First-principles data

When In_Si in hexagonal Pd2Si (palladium silicide) in P-62m, #189 (lowest of the nonequivalent sites, elemental-reference or zero-vacancy-energy bounds for the rich limits, equilibrium with other compounds disregarded) is calculated with PBEsol on r2SCAN geometries (remark: not checked against measurements), the defect formation energy of dissolved In, Pd-rich chemical potentials, bulk In reference is -1.45 eV and the defect formation energy of dissolved In, Si-rich chemical potentials, bulk In reference is 0.85 eV.